| Formula | Case | Theory | Remark | Result |
|---|---|---|---|---|
| unsupported 6-cation-layer HfO2 (001) slab cleaved from the tetragonal P42/nmc phase | top and bottom surfaces each with 1 NH3 added per 25 Å², Miller indices of the 3.6 × 3.6 × 5.2 Å cell | r²SCAN+rVV10 | not checked against measurements; the film left that phase as it relaxed, and what it became depends on the search | mean cation Bader charge in cation layer 1 (counted from the surface, mean of both faces) 2.60 e; mean cation Bader charge in cation layer 2 (counted from the surface, mean of both faces) 2.64 e; mean cation Bader charge in cation layer 3 (counted from the surface, mean of both faces) 2.65 e |
| isolated slab with 8 metal-atom layers built from bulk P21/c Hf0.5Zr0.5O2 in the (-111) orientation | layered Hf/Zr ordering, 4 adsorbed H2O per face, 44 Å² surface cell | r²SCAN+rVV10 | not checked against measurements; some molecules are loosely bound and turn easily; sensitive to the arrangement of H | mean cation Bader charge in cation layer 1 (counted from the face with the higher vacuum level) 2.67 e; mean cation Bader charge in cation layer 2 (counted from the face with the higher vacuum level) 2.67 e; mean cation Bader charge in cation layer 3 (counted from the face with the higher vacuum level) 2.67 e; mean cation Bader charge in cation layer 4 (counted from the face with the higher vacuum level) 2.67 e; mean cation Bader charge in cation layer 5 (counted from the face with the higher vacuum level) 2.66 e; mean cation Bader charge in cation layer 6 (counted from the face with the higher vacuum level) 2.67 e |
| isolated slab with 4 metal-atom layers built from bulk ferroelectric Pca21 ZrO2 in the (111) orientation | polarization along c, 1 F⁻ adsorbed on the positive surface and 1 O replaced by F on the negative surface per 46 Å² cell | r²SCAN+rVV10 | not checked against measurements | mean cation Bader charge in cation layer 1 (counted from the polarization's positive face) 2.67 e; mean cation Bader charge in cation layer 2 (counted from the polarization's positive face) 2.68 e; mean cation Bader charge in cation layer 3 (counted from the polarization's positive face) 2.69 e; mean cation Bader charge in cation layer 4 (counted from the polarization's positive face) 2.67 e |